Formula; Space group; Theory; Result
TmRu3B2; P6/mmm; r2SCAN meta-GGA; "free-carrier plasma frequency 4.48 eV; rms band velocity at the Fermi level 4.13 ×10⁵ m/s; ρ·λ 11.3 ×10⁻¹⁶ Ω m²; minimum plasma energy ħω_p 3.87 eV; largest principal plasma frequency 5.50 eV; figure of merit ρλ along the optimal transport axis 8.64 ×10⁻¹⁶ Ω m²"
Zn3BeSe4; I-42m; GW (G0W0@r2SCAN); theoretical E_gap 3.39 eV
MnCrF₅; C2/c, No. 15; r2SCAN+U; "electric field gradient V_zz at Mn -5.32 ×10²¹ V/m²; EFG asymmetry parameter η at the Mn site 0.08; Mn quadrupolar coupling constant C_Q (absolute value) 42.4 MHz; highest NQR transition frequency for Mn 12.7 MHz; electric field gradient V_zz at Cr 4.14 ×10²¹ V/m²; EFG asymmetry parameter η at the Cr site 0.70"
W₄Mo₅; I4/mmm, No. 139; r2SCAN meta-GGA; "interband imaginary permittivity ε″ at 3 eV 24; interband imaginary permittivity ε″ at 5 eV 27"